Calculated properties

Fe<sub>5</sub>GaP [P4/mmm], Ni substitutional on Fe (12-fold site), sublattice concentration 1/20 by PBEsol+SOC → mean density of states in a window of roughly ±0.4 eV centred on E<sub>F</sub> 0.860 states/eV per atom, net magnetic moment of the simulation cell (spin only) 38.37 μ_B, largest on-site spin moment 2.339 μ_B, highest atom-resolved orbital moment m<sub>L</sub> in absolute value 0.071 μ_B